DFT results

CuLi3 (Pmm2, orthorhombic) was studied in r2SCAN (remark: doubtful: two programs disagree under PBEsol), where its mean distance to the nearest neighbour equals 2.647 Å and its mean distance from the Li site to its 12 nearest neighbours equals 2.778 Å.